Computed values

Crystal	System	Method	Remark	Initial-state In 1s binding-energy shift (relative to its element's mean in the defect-free film) [eV]	Initial-state In 1s binding-energy shift (relative to the same atom without the defect) [eV]
InGaZnO4 in a low-density amorphous state at 5.53 g/cm³	In atom (bonded to 6 O; to 5 O without the defect; 2.69 Å from the defect) at interstitial H (charge +1; as a hydroxyl; nearest metals Zn at 2.6 Å, In at 2.7 Å, In at 2.8 Å, Ga at 3.2 Å and Ga at 3.2 Å)	r2SCAN	not checked against measurements; a learned potential made the glass; includes a lasting rearrangement of the glass; without the cell's charged background, about 0.2 eV higher per unit of positive charge; with the core hole its sign may differ	0.39	0.04